Computed values

With DD-r2SCANH with spin-orbit coupling, we obtain for GeO (P212121, orthorhombic) a DD-r²SCANH Eg(min. direct) − Eg(fundamental) of 0.04 eV.
Calculations on In2AlAs3 (I-4m2, tetragonal) with DD-r2SCANH with spin-orbit coupling yield a DD-r²SCANH Eg(min. direct) − Eg(fundamental) of 0.00 eV.
With DD-r2SCANH with spin-orbit coupling, we obtain for Li3TlNb8O22 (P1, triclinic) a DD-r²SCANH Eg(min. direct) − Eg(fundamental) of 0.05 eV.
With DD-r2SCANH, we obtain for Na2Ca2(CO3)3 (Amm2, orthorhombic) a DD-r²SCANH Eg(min. direct) − Eg(fundamental) of 0.00 eV.
Calculations on Ba2CuO2Br (R-3m, rhombohedral) with DD-r2SCANH with spin-orbit coupling yield a DD-r²SCANH Eg(min. direct) − Eg(fundamental) of 0.00 eV.
Calculations on moganite (SiO2) (C2/c, monoclinic) with DD-r2SCANH yield a DD-r²SCANH Eg(min. direct) − Eg(fundamental) of 0.19 eV.
With DD-r2SCANH, we obtain for Al4SiC4 (P63mc) a DD-r²SCANH Eg(min. direct) − Eg(fundamental) of 0.72 eV.
With DD-r2SCANH with spin-orbit coupling, we obtain for gamma-Y2Si2O7 a DD-r²SCANH Eg(min. direct) − Eg(fundamental) of 0.07 eV.
With DD-r2SCANH with spin-orbit coupling, we obtain for Ca3Zr2O7 (Cmcm, orthorhombic) a DD-r²SCANH Eg(min. direct) − Eg(fundamental) of 0.00 eV.
Calculations on Y3GaO6 (Cmc21) with DD-r2SCANH with spin-orbit coupling yield a DD-r²SCANH Eg(min. direct) − Eg(fundamental) of 0.12 eV.
With DD-r2SCANH with spin-orbit coupling, we obtain for TlPd3O4 (Fm-3m, cubic) a DD-r²SCANH Eg(min. direct) − Eg(fundamental) of 0.00 eV.
Calculations on K3BiAs6Se12 (P-3) with DD-r2SCANH with spin-orbit coupling yield a DD-r²SCANH Eg(min. direct) − Eg(fundamental) of 0.00 eV.
Calculations on BaAgP (P63/mmc) with DD-r2SCANH with spin-orbit coupling yield a DD-r²SCANH Eg(min. direct) − Eg(fundamental) of 0.47 eV.
Calculations on CuGa5Se8 (C2) with DD-r2SCANH with spin-orbit coupling yield a DD-r²SCANH Eg(min. direct) − Eg(fundamental) of 0.00 eV.
With DD-r2SCANH, we obtain for Al10Si2O19 (Pm, monoclinic) a DD-r²SCANH Eg(min. direct) − Eg(fundamental) of 0.01 eV.
Calculations on MgSiSb2 (I-42d) with DD-r2SCANH with spin-orbit coupling yield a DD-r²SCANH Eg(min. direct) − Eg(fundamental) of 0.05 eV.